monoclinic NpTl$_2$O$_2$Cl$_4$ (space group C2/m), Mössbauer hyperfine parameters of 237Np
functional: DFT-r2SCAN
Np isomer shift δ (vs. NpAl$_2$): -44 mm/s

Ca5NpN5 (space group C2/m), 237Np Mössbauer spectrum
functional: DFT-r2SCAN
Np isomer shift δ (vs. NpAl$_2$): -47 mm/s

Ba2UNpS6 (space group P21/c), 237Np Mössbauer spectrum
functional: r²SCAN+rVV10
Np isomer shift δ (vs. NpAl$_2$): 14 mm/s

Tl2NpPuS4 (space group P2/m), 237Np Mössbauer spectrum
functional: r²SCAN+rVV10
Np isomer shift δ (vs. NpAl$_2$): 19 mm/s

orthorhombic Np$_2$CoRbS$_4$ (space group Cmcm), Mössbauer hyperfine parameters of 237Np
functional: DFT-r2SCAN
Np isomer shift δ (vs. NpAl$_2$): 23 mm/s

monoclinic SnNp$_2$Cl$_8$ (space group C2/m), Mössbauer hyperfine parameters of 237Np
functional: r²SCAN+rVV10
Np isomer shift δ (vs. NpAl$_2$): 32 mm/s

trigonal NpNaCsF$_6$ (space group P$\bar{3}$1c), Mössbauer hyperfine parameters of 237Np
functional: DFT-r2SCAN
Np isomer shift δ (vs. NpAl$_2$): -7 mm/s

rhombohedral ZrNp$_3$Rb$_3$Se$_8$ (space group R$\bar{3}$m), Mössbauer hyperfine parameters of 237Np
functional: r²SCAN+rVV10
Np isomer shift δ (vs. NpAl$_2$): 23 mm/s

tetragonal NpInFeO$_6$ (space group P4$_2$nm), Mössbauer hyperfine parameters of 237Np
functional: DFT-r2SCAN
Np isomer shift δ (vs. NpAl$_2$): -60 mm/s